We ran PBEsol+DMFT on CaCo2As2 in I4/mmm, No. 139 (in the unit cell of YCo2As2) and found that its largest long-lived d-shell local moment in the paramagnetic state is 0.382 μ_B, its largest instantaneous d-shell moment m_inst is 1.397 μ_B and its mass enhancement m*/m is 1.686.

We ran PBEsol on YAgCuPb in F-43m, No. 216 and found that its formation energy per atom is -0.23 eV/atom.

When Bi2TeO6 in Aea2, No. 41 ((001) plane strained biaxially by -0.75%) is calculated with HSE06, the calculated minimum direct energy gap is 2.831 eV.

We ran PBEsol on CoNi2Cu3Al6 in Pm, No. 6 ((001) plane strained biaxially by +3%) and found that its maximum first-shell bond length around nickel is 2.560 Å and its strain component in the direction normal to (001) is -2.729 %.

When IrMoO5 in Amm2, No. 38 is calculated with PET-OMat-S (machine-learned potential), the VRH shear modulus G is 79.93 GPa, the modulus of elasticity (Hill average) is 208.8 GPa, the Voigt-Reuss-Hill Poisson ratio ν_VRH is 0.306, the polycrystalline longitudinal sound velocity is 6.625 km/s, the aggregate shear-wave velocity V_S is 3.501 km/s and the Debye temperature Θ_D from the average sound velocity is 490.7 K.

We ran PBEsol on CO2 in Fm-3m, No. 225 (remark: doubtful: it includes the strain energy of another functional's geometry) and found that its formation energy per atom is 2.17 eV/atom.

We ran r²SCAN on ilmenite-type MgGeO3 and found that its average electron effective mass is 0.36 m0.

When Mg2NiLi in Fm-3m, No. 225 is calculated with SCAN, the density of electronic states g(E) within roughly 0.2 eV on either side of the Fermi level is 0.457 states/eV per atom and the mean Fermi velocity ⟨v_F⟩ is 6.741 10⁵ m/s.

When Sr4Al5La in P4/mmm, No. 123 (in the unit cell of Sr4Mg5La) is calculated with r²SCAN+rVV10 (remark: doubtful), the density of electronic states g(E) within roughly 0.2 eV on either side of the Fermi level is 0.607 states/eV per atom.

We ran r²SCAN on CaPt2ZnSn in P4/nmm, No. 129 and found that its crystal density is 10.07 g/cm3, its mean nearest-neighbor separation is 2.716 Å, its lattice parameter a is 4.227 Å, its c is 11.34 Å and its avg. NN distance at the Sn site (5 neighbors) is 2.643 Å.

We ran PBEsol+D3(BJ) on SrAg2 in P6/mmm, No. 191 and found that its formation energy per atom is -0.20 eV/atom.

We ran TPSS on WNi3 in Pmmn, No. 59 and found that its density of electronic states g(E) within roughly 0.4 eV on either side of the Fermi level is 0.678 states/eV per atom.

When LaAuO2 in Pnnm, No. 58 ((010) plane strained biaxially by +0.5%) is calculated with r²SCAN (remark: doubtful), the hole effective mass (harmonic mean over directions) is 1.042 m0.

When orthorhombic SiSe2 in Ibam (+3% biaxial strain in the (001) plane) is calculated with r²SCAN+D3(BJ), the maximum first-shell bond length around silicon is 2.282 Å and the strain component in the direction normal to (001) is -0.089 %.

When Eu2CuAu3Pb4 in C222 is calculated with PET-OMat-S (machine-learned potential) (remark: doubtful: it relaxed to a cell whose proportions differ from the given one's by over 8%), the lowest zone-center optical phonon frequency (negative if imaginary) is -46.01 1/cm.

When Cs2Tl3I2Br3 in C2/m, No. 12 is calculated with PBEsol, the hole effective mass (harmonic mean over directions) is 0.778 m0.